| Crystal | Symmetry | System | Functional | Remark | Result |
|---|---|---|---|---|---|
| 8L MoSe2 (AbA BcB CaC AbA BcB CaC AbA BcB stacking) | - | sites lettered from the bottom, anions in capitals | optB86b-vdW | not checked against measurements | spacing between the facing atomic planes of layers 1 and 2 (from the bottom) 3.167 Å; spacing between the facing atomic planes of layers 2 and 3 (from the bottom) 3.169 Å; spacing between the facing atomic planes of layers 3 and 4 (from the bottom) 3.170 Å; spacing between the facing atomic planes of layers 4 and 5 (from the bottom) 3.171 Å; spacing between the facing atomic planes of layers 5 and 6 (from the bottom) 3.170 Å; spacing between the facing atomic planes of layers 6 and 7 (from the bottom) 3.169 Å |
| reaction Cu(CH3)* + H* → Cu* + CH4* on Cu(111) | - | - | rev-vdW-DF2 | this method puts whole depositions too far uphill | reaction energy (each species adsorbed separately) -0.57 eV |
| BaCu8As4 | No. 87 | r2SCAN structure | LAK + Boltzmann transport with a constant mean free path | the same calculation in r2SCAN missed its lab check; so anisotropic that a polycrystal's value can lie far from the mean | apparent carrier density from the size of the mean Hall coefficient at 295 K 1.69 ×10²² cm⁻³; Hall mobility at 295 K per nm of mean free path 1.63 cm²/(V s) |
| CH3CHCHC(CH3)O(a) → CH3CCHC(CH3)O(a) + H(a) on CoSi(100)-Co/Si | - | - | r²SCAN+rVV10//rev-vdW-DF2 | not checked against measurements; the slab's lower magnetic state isn't used | reaction energy (each species adsorbed separately) 0.47 eV |